Calculated properties

crystal, system, method, remark, result
one C atom filling a single Ni vacancy 3.3 Å beneath the Ni/Si-terminated (010) facet of NiSi, "carbon atom shifts off its nominal site on relaxing, crystal axes b < a < c", rev-vdW-DF2, this method missed its lab check on pure metals, substitution energy with C referenced to gas-phase CH4 minus 2 H2 and Ni to ferromagnetic bulk Ni 4.19 eV; energy of segregation from the corresponding site 5.0 Å deep to this site (negative if favorable) -0.22 eV
"hydroxylated α-Al2O3(0001), with 15.3 bridging OH per nm²", "C atom (in C10H24MoN3; bonded to 3 H and C; one of 6 alike) of the adsorbed product of the step O-H* + Mo(NtBu)2(NMe2)2 → O-Mo(NtBu)2(NMe2)* + HNMe2, coverage 0.73 per nm²", PBEsol ΔSCF on r2SCAN+rVV10 geometries, not checked against measurements; the product may have lower forms, core-level C 1s binding-energy shift (relative to C bonded to 3 H and C in gaseous Mo(NtBu)2(NMe2)2) -0.61 eV